Calculated properties

[DFT (PBEsol)] LiCdPtSn [F-43m]: lowest optical phonon at the zone centre (negative if imaginary) = 112.2 cm⁻¹
[PET-OMat-S (machine-learned potential)] Ag5NiSn2 [Pm]: lowest optical phonon at the zone centre (negative if imaginary) = 47.21 cm⁻¹
[SevenNet-0 (machine-learned potential)] HgZnSTe [P3m1], at 3 GPa: lowest optical phonon at the zone centre (negative if imaginary) = 27.07 cm⁻¹
[PET-OMat-S (machine-learned potential)] WHf2SiO8 [Imm2]: lowest optical phonon at the zone centre (negative if imaginary) = -225.6 cm⁻¹